First-principles data

We ran DFT (LDA) on an isolated sheet of Bi$_2$SeTe$_2$ (2L, θ = 180°, Te atop Se) and found that its interlayer binding energy E$_b$ of the two sheets is 0.106 J/m².
We ran PET-OMAD-S (machine-learned potential) on CuGaSeS (I212121) (1 + 1 superlattice) and found that its E$_{form}$ is -0.53 eV atom⁻¹.
When an isolated sheet of SbGaSe$_2$S (2L, θ = 180°, Se atop S) is calculated with HSEsol, the theoretical bandgap is 0.86 eV.
When PbSi2Ge3 (Imm2) is calculated with DFT-PBEsol, the density of states N(E) averaged over approximately E$_F$ ± 0.4 eV is 0.099 states/eV per atom.
We ran DFT-PBE on orthorhombic PdPtCd$_4$Zn$_2$ intermetallic (Pmm2) (superlattice with a 1 + 1 repeat) and found that its average distance between Pd and its 12 nearest neighbours is 2.918 Å.
We ran rev-vdW-DF2 on monoclinic ordered Mo$_{0.5}$W$_{0.5}$Se$_{0.25}$Te$_{1.75}$ (Pm) (superlattice with a 2 + 2 repeat) and found that its crystal density is 8.534 g cm⁻³, its average nearest-neighbour interatomic distance is 2.687 Å, its a-axis length is 6.069 Å, its b is 3.505 Å, its unit-cell parameter c is 28.03 Å and its interaxial angle β in the conventional cell is 90.03 deg.
When tetragonal sodium magnesium arsenide NaMgAs (P4/nmm) is calculated with PBEsol0, the theoretical bandgap is 2.41 eV.
We ran DFT-PBEsol on tetragonal In$_2$AlPSb$_2$ (I$\bar{4}$m2) and found that its volume is 29.5 A^3/atom.
When Ti2Ni2SiGe (R3m) (1 + 1 superlattice) is calculated with PET-OMat-S (machine-learned potential), the E$_{form}$ is -0.71 eV atom⁻¹.
We ran DFT (LDA) on trigonal lithium iron oxide Li$_2$FeO$_2$ (P$\bar{3}$m1) and found that its theoretical bandgap is 0.00 eV.
We ran PBE+D3(BJ) on an isolated sheet of molybdenum selenide MoSe$_2$ (parallel-stacked bilayer, Se on top of Se) and found that its valence band maximum below the vacuum level is 5.26 eV.
We ran DFT (LDA) on rhombohedral ordered In$_{0.5}$Al$_{0.25}$Ga$_{0.25}$P$_{0.25}$As$_{0.75}$ (R3m) (superlattice with a 1 + 1 repeat) and found that its theoretical bandgap is 0.00 eV.
When trigonal manganese iron tin germanide Mn$_3$Fe$_3$SnGe (P3m1) (superlattice with a 2 + 2 repeat) is calculated with MACE-MPA-0 (machine-learned potential), the Voigt–Reuss–Hill shear modulus is 50.90 GPa, the polycrystalline Young's modulus (Hill) is 128.4 GPa, the Poisson's ratio ν$_H$ in the Hill approximation is 0.261, the longitudinal sound velocity v$_l$ (polycrystalline) is 4.359 km s⁻¹, the transverse wave speed c$_T$ in a polycrystalline solid is 2.478 km s⁻¹ and the Debye temperature from elastic wave velocities is 347.8 K.
We ran DFT-PBE on body-centered cubic Mo and found that its a-axis length is 3.162 Å, its crystal density is 10.08 g cm⁻³, its average nearest-neighbour interatomic distance is 2.738 Å and its average distance between Mo and its 8 nearest neighbours is 2.738 Å. Experiment gives Mo (Im-3m) a = 3.14 Å (bcc, 298 K) and a density of 10.28 g/cm³ (bcc, 293 K).
When trigonal ordered ZnTe$_{0.25}$S$_{0.25}$Se$_{0.5}$ (P3m1) (superlattice with a 1 + 1 repeat) is calculated with r2SCAN+D3(BJ) (remark: doubtful: it includes the strain energy of another functional's geometry), the E$_{form}$ is -0.77 eV atom⁻¹.
We ran PBE+D3(BJ) on hexagonal ordered Mo$_{0.5}$W$_{0.5}$SeTe (P$\bar{6}$m2) (superlattice with a 1 + 1 repeat) and found that its m$_e$* is 0.71 m_0.